Computed values

NbNiSi2 (niobium nickel silicide) (space group P4/nmm, #129), (100) surface plane, 8.9-Å-thick slab by WC => WF 4.62 eV
PdSnSe2 (palladium tin selenide) (space group R-3m, #166), (11-20) surface plane, 7.9-Å-thick slab by HSE06 => WF 4.60 eV
hexagonal ZrO (space group P-62m), (10-11) surface, 10.4 Å film by LDA => WF 3.51 eV
La-Ni-Sn compound La3NiSn (space group P63/mmc, #194), (10-10) surface plane, 12.8-Å-thick slab by r2SCAN => WF 3.04 eV
Ag-Cu compound Ag3Cu7 (space group P4mm, #99), (110) surface plane, 5.8-Å-thick slab by r2SCAN => WF 4.53 eV
Hf-Ru-In compound Hf5Ru4In (space group P4/mmm, #123), (110) surface plane, 4.5-Å-thick slab by PBEsol => WF 4.21 eV
Ru-Ni compound Ru5Ni2 (space group R-3m, #166), (10-11) surface plane, 11.4-Å-thick slab by r²SCAN+SOC => WF 4.74 eV
BaPd8P2 (barium palladium phosphide) (space group C2/m, #12), (001) surface plane, 15.0-Å-thick slab by r2SCAN => WF 4.72 eV
Cu-Sn compound CuSn2 (space group Pnma, #62), (100) surface plane, 10.7-Å-thick slab by HSE06 => WF 4.36 eV
CoNi2Se4 (cobalt nickel selenide) (space group C2/m, #12), (001) surface plane, 15.9-Å-thick slab by r²SCAN+SOC => WF 5.35 eV
MoSi2-type Au2Al(101), 12.4-Å-thick slab by r2SCAN => WF 4.68 eV
ZrTiSe2Te2 (space group P2/m), sheet, 2 layers by r²SCAN+D3(BJ) => WF 5.15 eV
Y3Ru2Au (space group P4/mmm), (110) surface, 9.6 Å film by HISS => WF 3.47 eV
WInO4 (tungsten indium oxide) (space group Cmmm, #65), (010) surface plane, 14.1-Å-thick slab by HSE06 => WF 4.32 eV
Ca-Y-Pd-Al compound CaYPd4Al2 (space group P-6m2, #187), (11-20) surface plane, 6.5-Å-thick slab by HSE12s => WF 3.68 eV
r-TiAl2(001), 6.0-Å-thick slab by PBEsol => WF 4.32 eV
YMnFeSi2 (yttrium manganese iron silicide) (space group I-4m2, #119), (100) surface plane, 3.8-Å-thick slab by LDA => WF 3.90 eV
Y2Sb (yttrium antimonide) (space group I4/mmm, #139), (100) surface plane, 6.6-Å-thick slab by r²SCAN+D3(BJ)-ATM+SOC => WF 3.06 eV
LaCoC (lanthanum cobalt carbide) (space group P21/c, #14), (001) surface plane, 11.1-Å-thick slab by LDA => WF 2.98 eV
pentacopper silicide(10-10) (space group P-62m, #189), 3.8-Å-thick slab by PBEsol => WF 4.30 eV
Fe-Co-Ni compound Fe2Co2Ni (space group R3m, #160), (11-20) surface plane, 4.9-Å-thick slab by HSE12s => WF 3.85 eV
Zr3CoGe2 (zirconium cobalt germanide) (space group Pnma, #62), (001) surface plane, 10.4-Å-thick slab by r²SCAN+rVV10 => WF 4.15 eV
MnP-type nickel monosilicide(001) (space group Pnma, #62), 5.5-Å-thick slab by HSE06 => WF 4.30 eV; vs lab value: NiSi (Pnma): work function 4.82 eV
Au-Sn compound AuSn4 (space group I41/a, #88), (110) surface plane, 4.4-Å-thick slab by PBEsol => WF 4.29 eV